With r²SCAN+rVV10, we obtain for BiMoSbSe5 (Pbam, No. 55) a maximum local magnetic moment of 1.13 μ_B, a spontaneous magnetization of 0.00 T, a Fermi-level spin polarization magnitude of 0.00 % and a ferromagnetic stabilization energy relative to the lowest competing magnetic order of -11 meV per magnetic atom.
Calculations on Sr3SnOS4 (R3c, No. 161) with DFT-r2SCAN yield an average volume per atom of 24 Å³/atom.
Calculations on Ti3SiO8 (Pnn2) with r²SCAN+U yield a bulk modulus B of 242 GPa.
With DFT-r2SCAN, we obtain for Ag2Zn2O5 (P1) a volumetric mass density of 5.97 g/cc, a formation energy with respect to competing phases of 55 meV/atom and an E_coh of 3.29 eV atom⁻¹.
Calculations on SrTiO2 (C2/m) with r²SCAN+U yield an average volume per atom of 15 Å³/atom.
Calculations on silver aluminium sulfide (AgAlS2) (P-4m2, No. 115) with DFT-r2SCAN yield a total magnetic moment per atom of 0.0 μ_B/atom.
Calculations on calcium selenite (CaSeO3) (P21/m, No. 11) with r²SCAN+U yield a volumetric mass density of 4.02 g/cc.
With DFT-r2SCAN, we obtain for BaLaSbO5 (Pnma) a formation enthalpy of -2.7 eV atom⁻¹.
With r²SCAN+rVV10, we obtain for ZnScInSe4 (C2/c, No. 15) a volumetric mass density of 5.09 g/cc and an E_coh of 3.88 eV atom⁻¹.
Calculations on HoCCl6 (P-1) with r²SCAN+rVV10 yield an average volume per atom of 24 Å³/atom.
Calculations on TaMo4C (P4/mmm, No. 123) with DFT-r2SCAN yield an average volume per atom of 14 Å³/atom.
With r²SCAN+rVV10, we obtain for Ga2TiS5 (C2/m, No. 12) an average volume per atom of 22 Å³/atom.
Calculations on BaAlO2(O2) (P1, No. 1) with DFT-r2SCAN yield a formation enthalpy of -2.4 eV atom⁻¹.
Calculations on ZnAl4As4Se (R3m) with r²SCAN+rVV10 yield a shear modulus of 41 GPa and a tensile modulus of 105 GPa.
Calculations on AlSi3N5 (P21/m, No. 11) with DFT-r2SCAN yield a formation enthalpy of -1.3 eV atom⁻¹.
With r²SCAN+U, we obtain for La2MgO4 (Pbam, No. 55) (nonmagnetic calculation) an average volume per atom of 15 Å³/atom.